Calculated properties

| compound | symmetry | case | method | result |
|---|---|---|---|---|
| NbGaO<sub>4</sub> | C2/m | sulfur at the oxygen position (S<sub>O</sub>) (site 1 of 4), 1 in every 24 substituted | r2SCAN0 | theoretical widest gap in the density of states around E<sub>F</sub> 4.851 eV; theoretical HOMO-LUMO gap 4.851 eV |
| Pd5Ag | P4/mmm | - | HSE06 hybrid DFT | N(E) within ~0.2 eV of E<sub>F</sub> 1.003 states/eV per atom |